First-principles data

At the HSE06 level, FeRh3Al2 [P4/mmm] shows a density of states within about 0.4 eV of the Fermi level of 0.264 states/eV per atom, a spin polarisation near the Fermi level of -33.53 % and a largest spin moment on one atom of 3.716 μB. At the optPBE-vdW level, Ag substituting for Co in VCo3 [Pm-3m] (1 in 24) shows a density of states within about 0.4 eV of the Fermi level of 1.053 states/eV per atom. According to r2SCAN, neutral Vac_Sc in Y3ScO [Pm-3m, #221] (35 atoms per supercell) has a density of states within about 0.4 eV of the Fermi level of 1.135 states/eV per atom. At the r2SCAN+SOC level, neutral Vac_W in TaWSi [Pnma, #62] (24 atoms per supercell) shows a density of states within about 0.4 eV of the Fermi level of 0.459 states/eV per atom. According to PBEsol, neutral Vac_Ni in CaPdNi2 [R-3m, #166] (36 atoms per supercell) has a density of states within about 0.4 eV of the Fermi level of 0.975 states/eV per atom, a spin polarisation near the Fermi level of -24.85 %, a net spin moment of the cell of 5.851 μB and a largest spin moment on one atom of 0.400 μB. According to HSE06, Sr_Ca in CaMg4Au2 [P42/mnm, #136] (1 out of 4) has a density of states within about 0.4 eV of the Fermi level of 0.342 states/eV per atom. According to MS-PBEl, As_S (site 4 of 4) in Ta2NbWS8 [Pmm2, #25] (1 out of 32) has a density of states within about 0.4 eV of the Fermi level of 0.535 states/eV per atom. At the r2SCAN+SOC level, Sc6Te3SeS2 [C2/m] shows a density of states within about 0.4 eV of the Fermi level of 0.465 states/eV per atom.